Task: estimate the HSEsol result for Zn on In's site next to interstitial H in bixbyite In2O3 (Ia-3) (in its lowest form at each charge) (remark: the supercell may bias an open shell's anisotropy; not checked against measurements).
Answer: lowest principal value of the elastic dipole (positive if it expands the crystal) (charge +1, Fermi level at the valence band top) -2.8 eV, middle principal value of the elastic dipole (positive if it expands the crystal) (charge +1, Fermi level at the valence band top) -0.4 eV and highest principal value of the elastic dipole (positive if it expands the crystal) (charge +1, Fermi level at the valence band top) 3.2 eV

Task: estimate the DD-PBE0 on HSE06 geometries result for La on Al's site next to Y on Al's site in alpha-Al2O3 (R-3c) (charge +2, spin 1, about C1 symmetry, nucleus: O with 3 Al at 1.86 to 1.92 Å, 1 O at 2.11 Å and 1 La at 2.24 Å, 2.11 Å from the atom with the most spin).
Answer: isotropic ¹⁷O hyperfine coupling a -38.0 MHz, axial ¹⁷O hyperfine coupling b (A∥ = a + 2b) -26.9 MHz, quadrupole coupling eQVzz/h of ¹⁷O -4.49 MHz and net spin on the atom (in its Voronoi cell) 0.310 electrons

Q: What does BEEF-vdW + harmonic transition-state theory on rescaled rev-vdW-DF2 geometries and vibrations give for outward diffusion of C at the Ti(0001) surface (1.9 C atoms/nm², from its most stable site 2.15 to 4.3 Å deep to that up to 2.15 Å deep) (remark: the same calculation in rev-vdW-DF2 missed its lab check; magnetic, but relaxed without spin; a whole plane shifted sideways, so it may depend on the slab's size)?
A: The log10 of the rate constant in s⁻¹ (200 °C) is -4.8, the log10 of the rate constant in s⁻¹ (300 °C) is -1.7 and the log10 of the rate constant in s⁻¹ (400 °C) is 0.5.

Q: What does RPBE on r²SCAN geometries give for La on Ru's site in RuAl (Pm-3m) (remark: not checked against measurements)?
A: The solution energy (against bulk La and bulk Ru) is 2.82 eV.